When NbF₅ + Si₂Cl₆ → Nb(SiCl₃)F₄ + SiCl₃F (silylation, gas phase) is calculated with transition-state theory with Eckart tunneling on r2SCAN-D4//ωB97X-D3(BJ) (remark: not checked against measurements), the log10 rate constant (cm3 molecule-1 s-1, 100 °C, high-P limit) is -32.7, the log10 rate constant (cm3 molecule-1 s-1, 200 °C, high-P limit) is -29.0, the log10 rate constant (cm3 molecule-1 s-1, 300 °C, high-P limit) is -26.6 and the log10 rate constant (cm3 molecule-1 s-1, 400 °C, high-P limit) is -24.8.

When the gas-phase reaction HfCl4 + Si(OOH)(OSiH3)3 → Hf(OOSi(OSiH3)3)Cl3 + HCl (second reactant: a molecular model of a hydroperoxide; surface modeled: silica) is calculated with transition-state theory with Eckart tunneling on PBE0-D3(BJ)//ωB97X-D3(BJ) (remark: not checked against measurements; another of the model's groups binds in the highest saddle, which may lie too low; overstated, as the saddle lies below the reactants), the log10 rate constant (cm3 molecule-1 s-1, 100 °C, high-P limit) is -13.0, the log10 rate constant (cm3 molecule-1 s-1, 200 °C, high-P limit) is -13.7, the log10 rate constant (cm3 molecule-1 s-1, 300 °C, high-P limit) is -14.2 and the log10 rate constant (cm3 molecule-1 s-1, 400 °C, high-P limit) is -14.4.